Calculated properties

1. TiIrSi2 (Pmn21): PBE density of states within about 0.2 eV of the Fermi level 0.532 states/eV per atom
2. gamma-titanium aluminide (P4/mmm), (110) facet, d_slab = 11.9 Å: PBEsol density of states within about 0.2 eV of the Fermi level 0.915 states/eV per atom
3. ZrRu2 (P63/mmc), (10-10) facet, d_slab = 4.4 Å: PBE density of states within about 0.2 eV of the Fermi level 1.453 states/eV per atom
4. TiSnSe4 (C2/m), freestanding sheet, 1L nanosheet: r2SCAN+rVV10 density of states within about 0.2 eV of the Fermi level 0.195 states/eV per atom
5. PtPdSi2 (Pmc21), (010) surface, 12.2 Å film: PBEsol density of states within about 0.2 eV of the Fermi level 0.447 states/eV per atom
6. L12 FeNi3, (111) facet, d_slab = 8.1 Å: PBEsol density of states within about 0.2 eV of the Fermi level 0.850 states/eV per atom, largest spin moment on one atom 2.900 μB
7. VTaC2 (R-3m), (10-10) facet, d_slab = 5.3 Å: PBE density of states within about 0.2 eV of the Fermi level 0.490 states/eV per atom
8. TaWN2 (P3m1): PBEsol density of states within about 0.2 eV of the Fermi level 0.757 states/eV per atom, mean Fermi velocity 2.740 10⁵ m/s
9. 1T-TiSe2 (P-3m1), sheet, 4 layers: r2SCAN density of states within about 0.2 eV of the Fermi level 0.234 states/eV per atom
10. TiNbGe4 (F222), (110) facet, d_slab = 4.3 Å: r2SCAN density of states within about 0.2 eV of the Fermi level 0.369 states/eV per atom
11. ZrCuSn2 (P4/nmm), (100) facet, d_slab = 8.3 Å: vdW-DF-C09 density of states within about 0.2 eV of the Fermi level 0.735 states/eV per atom
12. WC-type niobium mononitride (P-6m2), (11-20) facet, d_slab = 8.9 Å: PBE density of states within about 0.2 eV of the Fermi level 0.573 states/eV per atom
13. LiNiAl2 (Fm-3m), (110) facet, d_slab = 4.2 Å: PBEsol density of states within about 0.2 eV of the Fermi level 0.376 states/eV per atom
14. barium pernitride (C2/c), (010) facet, d_slab = 8.7 Å: PBEsol density of states within about 0.2 eV of the Fermi level 0.534 states/eV per atom
15. tantalum mononitride (P-6m2): r2SCAN density of states within about 0.2 eV of the Fermi level 0.028 states/eV per atom
16. NiCu6 (C2/m): MS2 density of states within about 0.2 eV of the Fermi level 0.440 states/eV per atom